According to scalar-relativistic r²SCAN, the Mo–Tl pair (neutral atoms, isolated) (lowest-lying state found, measured from the free-atom dissociation limit) (remark: not checked against measurements; lacks spin-orbit coupling, which matters here) has an interatomic potential at 1.8 Å of 11.04 eV, an interatomic potential at 2 Å of 4.447 eV, an interatomic potential at 2.2 Å of 1.272 eV, an interatomic potential at 2.4 Å of -0.069 eV and an interatomic potential at 2.6 Å of -0.610 eV.

At the scalar-relativistic PBE0 level, the Cr–Ta pair (neutral atoms, isolated) (lowest-lying state found, measured from the free-atom dissociation limit) (remark: not checked against measurements; lacks spin-orbit coupling, which matters here) shows an interatomic potential at 1 Å of 119.6 eV, an interatomic potential at 1.1 Å of 69.45 eV, an interatomic potential at 1.2 Å of 39.57 eV, an interatomic potential at 1.3 Å of 21.70 eV, an interatomic potential at 1.4 Å of 11.29 eV and an interatomic potential at 1.5 Å of 5.560 eV.

According to scalar-relativistic ωB97M-V, the Mg–Xe pair (neutral atoms, isolated) (lowest-lying state found, measured from the free-atom dissociation limit) (remark: not checked against measurements) has an interatomic potential at 0.2 Å of 11282.7 eV, an interatomic potential at 0.25 Å of 6966.8 eV, an interatomic potential at 0.3 Å of 4644.5 eV, an interatomic potential at 0.35 Å of 3232.3 eV, an interatomic potential at 0.4 Å of 2288.3 eV and an interatomic potential at 0.45 Å of 1659.5 eV.

According to scalar-relativistic CCSD(T), the Rh–Cs pair (neutral atoms, isolated) (lowest-lying state found, measured from the free-atom dissociation limit) (remark: not checked against measurements) has an interatomic potential at 1.5 Å of 26.02 eV, an interatomic potential at 1.6 Å of 15.37 eV, an interatomic potential at 1.8 Å of 4.121 eV, an interatomic potential at 2 Å of -0.212 eV and an interatomic potential at 2.2 Å of -1.517 eV.

According to scalar-relativistic ωB97M-V, the Zr–Ag pair (neutral atoms, isolated) (lowest-lying state found, measured from the free-atom dissociation limit) (remark: not checked against measurements) has an interatomic potential at 2.2 Å of 0.088 eV and an interatomic potential at 2.4 Å of -0.872 eV.

According to scalar-relativistic MP2, the Ni–Kr pair (neutral atoms, isolated) (lowest-lying state found, measured from the free-atom dissociation limit) (remark: not checked against measurements) has an interatomic potential at 2.2 Å of 0.351 eV and an interatomic potential at 2.4 Å of 0.115 eV.

At the scalar-relativistic CCSD(T) level, the Li–Sr pair (neutral atoms, isolated) (lowest-lying state found, measured from the free-atom dissociation limit) (remark: not checked against measurements) shows an interatomic potential at 0.35 Å of 734.9 eV, an interatomic potential at 0.4 Å of 538.8 eV, an interatomic potential at 0.45 Å of 398.7 eV, an interatomic potential at 0.5 Å of 299.2 eV, an interatomic potential at 0.6 Å of 177.7 eV and an interatomic potential at 0.7 Å of 113.3 eV.

According to scalar-relativistic MP2, the K–Pb pair (neutral atoms, isolated) (lowest-lying state found, measured from the free-atom dissociation limit) (remark: not checked against measurements; less sure, as one determinant describes the pair poorly) has an interatomic potential at 0.5 Å of 2177.0 eV.